Simulation summary

With r2SCAN on HSE06 geometries, we obtain for Re on Si's site in β-Si3N4 (space group P63/m) (charge 0, spin 1/2, about Cs symmetry, nucleus: Re with 5 N at 1.89 to 2.58 Å, part of the defect and with the most spin) (remark: transition-metal guests' couplings missed their lab check; the orbital term is left out, and may be large) an anisotropic ¹⁸⁷Re hyperfine constant b (A∥ = a + 2b) of -194 MHz.
Calculations on a Re-on-Ga substitution (Re_{Ga}) in InGaZnO4 (IGZO) (space group P2/m, no. 10) (Ga and Zn ordered in rows, charge +1, spin 3/2, about C1 symmetry, nucleus: Re with 5 O at 1.92 to 2.09 Å, part of the defect and with the most spin) with DD-PBE0 on HSE06 geometries (remark: transition-metal guests' couplings missed their lab check; the orbital term is left out, and may be large) yield an anisotropic ¹⁸⁷Re hyperfine constant b (A∥ = a + 2b) of -23.1 MHz.